Simulation summary

Compound  Space group  Case  Functional  N(E) within ~0.2 eV of EF [states/eV per atom]
Ta3Nb8  C2/m  (001) face, 18.6 Å thick film  r²SCAN+SOC  1.297
Au4In  I4/m  -  r²SCAN+D3(BJ)  0.279
LaZr8  I4/mmm  -  DFT-r2SCAN  1.387
hcp Ca  P63/mmc  (0001) surface, 16.0 Å film  DFT-r2SCAN  1.259